Simulation summary

When interstitial H in TaB2 (P6/mmm) (most stable site, H next to 2 B and 3 Ta) is calculated with r²SCAN (remark: the real crystal is probably full of vacancies, unlike this ideal one), the minimum H-B distance is 1.78 angstrom, the minimum H-Ta distance is 1.82 angstrom and the d(H–nearest ideal B site) is 1.65 angstrom.